We ran HSE on MnCo2Pt9 (space group P4/mmm) and found that its magnetic moment is 0.97 μB/atom.

We ran r²SCAN on NaCrS2 (space group P-3m1) (on the lattice of NaRhS2) and found that its magnetic moment is 0.75 μB/atom.

We ran LDA (VWN) on CsTmS₂ (space group R3̄m) ((0001) plane strained biaxially by -1%) and found that its magnetic moment is 0.50 μB/atom.

When CsCuCoS₂ (space group I4̄m2) (+3% [001] uniaxial strain) is calculated with GGA-PBEsol, the magnetic moment is 0.53 μB/atom.

When NaPbMnH₆ (space group F4̄3m) is calculated with r²SCAN, the magnetic moment is 0.22 μB/atom.

When Co₃Ge₂S₂ (space group R3̄m) (under +6.75% shear between [0001] and [11̄00]) is calculated with GGA-PBEsol, the magnetic moment is 0.05 μB/atom.

When Fe₃CoPt₂ (space group P2/m) ((010) plane strained biaxially by -2.4%) is calculated with GGA-PBEsol, the magnetic moment is 1.79 μB/atom.

We ran HSE on Na₂AuCoO₄ (space group Pm) (under an applied pressure of 4 GPa) and found that its magnetic moment is 0.00 μB/atom.

We ran TPSS on TiCoCu (space group I4mm) and found that its magnetic moment is 0.00 μB/atom.

When Rh₃Pt₂Ni (space group C2/m) is calculated with LDA+SOC, the magnetic moment is 0.08 μB/atom.

When K₂CrCl₂Br₂ (space group I4/mmm) is calculated with r2SCAN+SOC, the magnetic moment is 0.57 μB/atom.

We ran rVV10 on NpH2 (space group Fm-3m) (+1.6% biaxial strain in the (001) plane) (remark: not the ground state) and found that its magnetic moment is 1.31 μB/atom.

When CrBi₃Se₆S₂ (space group C2/m) is calculated with vdW-DF2, the magnetic moment is 0.15 μB/atom.

When V₂CrS₄Se₂ (space group P3m1) (biaxially strained by +2.25% in the (0001) plane, cell otherwise fixed) is calculated with rev-vdW-DF2, the magnetic moment is 0.17 μB/atom.

When NaMoIn₂F₆ (space group Fm3̄m) is calculated with r²SCAN, the magnetic moment is 0.30 μB/atom.

When PuBr₃ (space group P6₃/m) is calculated with r²SCAN, the magnetic moment is 1.25 μB/atom.

When PdNi5 (space group P-62m) is calculated with r²SCAN, the magnetic moment is 0.67 μB/atom.

When MnTe (space group P4/nmm) is calculated with PBEsol+SOC (remark: not the ground state), the magnetic moment is 0.83 μB/atom.

When Mn₆CoPtNi₄ (space group Amm2) is calculated with GGA-PBEsol, the magnetic moment is 2.19 μB/atom.

We ran TPSS on TiCo₃ (space group Fm3̄m) and found that its magnetic moment is 1.03 μB/atom.

We ran WC on Ni₅Si (space group C2/m) and found that its magnetic moment is 0.11 μB/atom.

We ran N12 on Fe₆GaSn (space group P6̄m2) (lattice parameters set to Fe₆GaGe values) and found that its magnetic moment is 1.52 μB/atom.

We ran r²SCAN on MnIr₂In₄ (space group R3̄m) (remark: not the ground state) and found that its magnetic moment is 0.51 μB/atom.

When CoRhNi₁₀ (space group I4/mmm) (under +2.25% shear between [001] and [110]) is calculated with GGA-PBEsol, the magnetic moment is 0.75 μB/atom.